compound	system	functional	shortest ammine–Rh bond length [Å]	longest bond length from Rh to ammonia [Å]	Rh–Ow bond distance [Å]
aqueous-phase [Rh(NH3)4(H2O)2]3+	octahedral, spin multiplicity 1	B3LYP-D4/C-PCM with no outer waters	2.037	2.081	2.111